First-principles data

the study of doping limits (r²SCAN, against HSE06's band edges) gives ZnTiNb2O8 (C2/c) a VBM-referenced Fermi energy at the hole-doping limit of 2.34 eV. r2SCAN predicts that an interstitial Se atom (Seᵢ) in Cu₄CaP₂ (P4₂/mnm) has a lattice volume expansion due to a single selenium interstitial of 40.7 Å3 and a difference in total cell magnetic moment (with minus without one interstitial Se atom) of 0.00 μB. r2SCAN predicts that the (001) surface of HgAg₂GeTe₂S₂ (C2) has a γ_surf of 0.26 J/m2. HSE06 predicts that IrPSe (P213) has a calculated band gap of 2.26 eV. r2SCAN gives ordered Ba₀.₇₅Sr₀.₂₅O (Pm-3m) a magnetization M of 0.00 Bohr magnetons per atom. HSE06 predicts that CrK₂O₃ (C2/c) has a calculated smallest direct gap of 3.53 eV. r2SCAN gives MoNbSi₄ (P2) a magnetization M of 0.00 Bohr magnetons per atom. r2SCAN predicts that BaCuSn2 (Cmcm) has a cell volume per atom of 27.4 A^3/atom. r2SCAN predicts that the (100) surface of RhZrGe (Pnma) has a γ_surf of 2.17 J/m2. r2SCAN gives β-tin Ge (I41/amd) (no spin) a calculated band gap of 0.00 eV. HSE06 predicts that orthorhombic calcium bismuth tantalate has a calculated smallest direct gap of 4.30 eV. r²SCANh gives PbMg17Zn18Se18S18 (P3m1) a magnetization M of 0.00 Bohr magnetons per atom.